Computed values

Compound; Space group; Theory; Result
Al2AgCsBr8; P-3; r2SCAN+rVV10; "field gradient Vzz (Al) -0.047 ×10²¹ V/m²; field gradient's asymmetry (Al) 0.00; quadrupole coupling size (Al) 0.167 MHz; highest NQR line (Al) 0.050 MHz"
La12GeSi6; Im-3; r2SCAN meta-GGA; bulk modulus 40 GPa
Ga3InPt4Ba2; P-4m2; r2SCAN meta-GGA; "wavelength (dip in reflectance) 440 nm; reflectance (dip in reflectance) 38 %"
IrMg3Sr; Pm-3m; r2SCAN meta-GGA; "states at the Fermi level per eV per atom of its element (Sr 4d) 0.86; states at the Fermi level per eV per atom of its element (Ir 5d) 0.14"